Calculated properties

parallel-stacked bilayer WS$_{2}$ along the AbA BcB → AbA CaC sliding path, 0.5 GPa pressure applied perpendicular to the layers, first letter is the lowest site, anion sites in capitals
functional: optB86b-vdW
remark: not checked against measurements
lattice const. (fixed to the 1L value): 3.168 Å
change in electrostatic potential difference across the slab (vacuum above minus vacuum below): 130.8 mV
switchable 2D polarisation (half the magnitude of the change in vertical dipole per unit area): 0.579 pC/m
2D elastic coefficient C11 for an individual layer: 151.2 N/m
2D elastic coefficient C12 for an individual layer: 31.5 N/m

5-layer stack of BN in Ab Bc Ab Ca Ab stacking, stacking sequence read from the bottom up, capital letters denote anions
functional: DFT-LDA
remark: not checked against measurements
lattice const. (fixed to the 1L value): 2.489 Å
electrostatic potential difference (vacuum above minus vacuum below): 3.6 mV
out-of-plane polarization P_2D (positive upward): 0.032 pC/m

4-layer MoS$_{2}$ slab with the stacking sequence AbA-BaB-AbA-BaB, stacking sequence read from the bottom up, capital letters denote anions
functional: rev-vdW-DF2
remark: not checked against measurements
lattice const. (fixed to the 1L value): 3.163 Å
interlayer adhesion energy per interface: 22.77 meV Å⁻²
electrostatic potential difference (vacuum above minus vacuum below): 0.0 mV
out-of-plane polarization P_2D (positive upward): 0.000 pC/m

5-layer stack of WSe2 in AbA BcB CaC BcB CaC stacking, stacking sequence read from the bottom up, capital letters denote anions
functional: rev-vdW-DF2
remark: not checked against measurements
lattice const. (fixed to the 1L value): 3.299 Å
interlayer adhesion energy per interface: 22.47 meV Å⁻²
electrostatic potential difference (vacuum above minus vacuum below): -106.7 mV
out-of-plane polarization P_2D (positive upward): -0.945 pC/m